Computed values

At the r²SCAN level, an O atom (neighbours Ga at 1.81 Å (which has 4 O), Ga at 1.85 Å (4 O), Zn at 1.95 Å (4 O)) in non-crystalline InGaZnO4 formed by cooling at 3 kelvin per picosecond (pristine structure from quench run 4) (remark: not checked against measurements; a learned potential made the glass) shows an initial-state O 1s binding-energy shift (relative to its element's mean in the defect-free film) of -0.39 eV.